{"formula": "ordered Hf0.5Zr0.5N", "sg": "Pm", "case": "neutral hafnium monovacancy (V_{Hf}) (site 3 of 3), 24-atom cell", "xc": "DFT (PBE)", "density of states within about 0.4 eV of the Fermi level [states/eV per atom]": 0.264}
{"formula": "TaWS3Te", "sg": "P3m1", "xc": "DFT-LDA", "remark": "doubtful", "density of states within about 0.4 eV of the Fermi level [states/eV per atom]": 0.388}
{"formula": "Hf3Ge2", "sg": "P4/mbm", "xc": "rev-vdW-DF2", "density of states within about 0.4 eV of the Fermi level [states/eV per atom]": 0.640}
{"formula": "ordered Zr0.4Ti0.6", "sg": "Cm", "case": "neutral antisite zirconium on the titanium sublattice (Zr_{Ti}) (site 4 of 6), 30-atom cell", "xc": "r2SCAN+rVV10", "density of states within about 0.4 eV of the Fermi level [states/eV per atom]": 1.083}
{"formula": "AgIn3", "sg": "P6_3/mmc", "case": "cobalt replacing silver (Co_{Ag}), 1 in 6", "xc": "DFT (PBEsol)", "density of states within about 0.4 eV of the Fermi level [states/eV per atom]": 0.477}
{"formula": "TaMoN2", "sg": "P-6m2", "case": "neutral antisite molybdenum on the tantalum sublattice (Mo_{Ta}), 36-atom cell", "xc": "DFT (PBEsol)", "density of states within about 0.4 eV of the Fermi level [states/eV per atom]": 0.436}
{"formula": "TiMn2B6", "sg": "R-3m", "case": "neutral boron monovacancy (V_{B}), 36-atom cell", "xc": "DFT (PBE)", "density of states within about 0.4 eV of the Fermi level [states/eV per atom]": 0.407, "spin polarisation near the Fermi level [%]": 0.58, "net spin moment of the cell [μB]": 14.88, "largest spin moment on one atom [μB]": 2.074}
{"formula": "LaB6", "sg": "Pm-3m", "xc": "DFT (PBEsol)", "density of states within about 0.4 eV of the Fermi level [states/eV per atom]": 0.130}
{"formula": "tetragonal rutile VO2", "case": "chromium replacing vanadium (Cr_{V}), 12.5% Cr", "xc": "DFT (PBE)", "density of states within about 0.4 eV of the Fermi level [states/eV per atom]": 0.615, "spin polarisation near the Fermi level [%]": 60.64, "net spin moment of the cell [μB]": 5.822, "largest spin moment on one atom [μB]": 0.784}
{"formula": "Ta3Hf3Sb2", "sg": "Pmm2", "xc": "r2SCAN meta-GGA", "density of states within about 0.4 eV of the Fermi level [states/eV per atom]": 0.944}
{"formula": "Hf7ZrCN7", "sg": "P1", "case": "neutral nitrogen monovacancy (V_{N}) (site 5 of 7), 32-atom cell", "xc": "DFT (PBEsol)", "density of states within about 0.4 eV of the Fermi level [states/eV per atom]": 0.278}
{"formula": "W3AlMo2N6", "sg": "Cm", "xc": "AM05", "density of states within about 0.4 eV of the Fermi level [states/eV per atom]": 0.322}
{"formula": "GeSi8C3", "sg": "P3m1", "xc": "DFT (PBEsol)", "density of states within about 0.4 eV of the Fermi level [states/eV per atom]": 0.220}
{"formula": "TaMoS2Se2", "sg": "P-6m2", "case": "iodine replacing selenium (I_{Se}), 1 in 8", "xc": "rev-vdW-DF2", "density of states within about 0.4 eV of the Fermi level [states/eV per atom]": 0.353}
{"formula": "TiSnSe3S", "case": "2D sheet", "xc": "DFT (PBE)", "density of states within about 0.4 eV of the Fermi level [states/eV per atom]": 0.253, "energy of mixing from TiSnS4 and TiSnSe4 as such sheets [meV/atom]": -8.098}
{"formula": "NbWS4", "sg": "P-6m2", "case": "antimony replacing niobium (Sb_{Nb}), 1 in 4", "xc": "rVV10", "density of states within about 0.4 eV of the Fermi level [states/eV per atom]": 0.244}
{"formula": "RbAu4In2", "sg": "I4/mcm", "xc": "DFT (PBE)", "remark": "doubtful", "density of states within about 0.4 eV of the Fermi level [states/eV per atom]": 0.326}
{"formula": "NbW4", "sg": "I4/mmm", "case": "neutral tungsten monovacancy (V_{W}) (next to 4 Nb and 4 W), 25-atom cell", "xc": "DFT (PBEsol)", "density of states within about 0.4 eV of the Fermi level [states/eV per atom]": 0.545}
{"formula": "WGe2SiO8", "sg": "Immm", "xc": "DFT (PBEsol)", "density of states within about 0.4 eV of the Fermi level [states/eV per atom]": 0.237}
{"formula": "MoRe3S4Te4", "sg": "R3m", "case": "neutral sulfur monovacancy (V_{S}) (next to 1 Mo and 2 Re), 24-atom cell", "xc": "DFT (PBE)", "density of states within about 0.4 eV of the Fermi level [states/eV per atom]": 0.368}
{"formula": "WVSe4", "case": "2D sheet", "xc": "PW91", "remark": "doubtful", "density of states within about 0.4 eV of the Fermi level [states/eV per atom]": 0.475, "spin polarisation near the Fermi level [%]": -16.02}
{"formula": "WB4", "sg": "Immm", "case": "neutral W vacancy, under +1.5% of biaxial strain in the (001) plane, 40-atom cell", "xc": "r2SCAN+SOC", "density of states within about 0.4 eV of the Fermi level [states/eV per atom]": 0.179}
{"formula": "Zr2Ga", "sg": "I4/mcm", "xc": "PW91", "density of states within about 0.4 eV of the Fermi level [states/eV per atom]": 1.032}
{"formula": "ordered Ba0.5Sr0.5TaO3", "sg": "P4/mmm", "case": "chlorine replacing oxygen (Cl_{O}) (site 1 of 3), 1 in 24", "xc": "DFT (PBEsol)", "density of states within about 0.4 eV of the Fermi level [states/eV per atom]": 0.252}